Simulation summary

r2SCAN run on Sc replacing Hf near the interface of an amorphous HfO₂ layer on amorphous InGaZn₄O₇, a-HfO₂ side, 0.7 Å from interface 1, site with 5 O nearest neighbors (remark: one site in one model; shallow levels aren't counted) finished: stable charge state at the a-InGaZn₄O₇ VBM = 1 e, stable charge state with the Fermi level at the conduction band minimum of a-InGaZn₄O₇ = -1 e